Simulation summary

r²SCAN + T-matrix and Boltzmann transport predicts that Ni incorporated on the C sublattice in 4H-carborundum (4H polytype, C k site, charge state +2, off-site Ni resembling an interstitial-vacancy pair, free-carrier scattering neglected, defect concentration 1×10²⁰ cm⁻³, directionally averaged) (remark: this method missed its lab check on dopants that give free carriers) has a lattice thermal conductivity at 300 K (with only the defect's mass change) of 229 W/(m K). PBEsol (partly with r²SCAN force constants) + T-matrix and Boltzmann transport predicts that Y incorporated on the Al sublattice in cubic aluminum monophosphide (neutral charge state, defect density 1×10²⁰ cm⁻³) (remark: the same calculation in r2SCAN missed its lab check; from a small supercell, whose images affect the defect strongly) has a lattice thermal conductivity at 300 K (free paths limited by boundaries to 20 nm) of 9.47 W/(m K), a lattice thermal conductivity at 300 K (free paths limited by boundaries to 100 nm) of 17.6 W/(m K) and a lattice thermal conductivity at 300 K (free paths limited by boundaries to 1000 nm) of 25.8 W/(m K). HSE06 (partly with r²SCAN force constants) + T-matrix and Boltzmann transport predicts that Sc incorporated on the Mg sublattice in magnesium monoxide (1×10²⁰ cm⁻³ of defects in the +1 charge state, neglecting phonon-carrier scattering) (remark: the same calculation in r2SCAN missed its lab check on dopants that give free carriers) has a lattice thermal conductivity at 300 K (with only the defect's mass change) of 50.0 W/(m K). r²SCAN + T-matrix and Boltzmann transport predicts that Si incorporated on the Ga sublattice in IGZO (space group R3m, #160) (ordered structure, charge state +1, phonon-carrier scattering neglected, defect concentration 1×10²⁰ cm⁻³, directionally averaged) (remark: this method missed its lab check on dopants that give free carriers; the real, disordered material conducts heat much less well) has a lattice thermal conductivity at 300 K (with only the defect's mass change) of 24.2 W/(m K).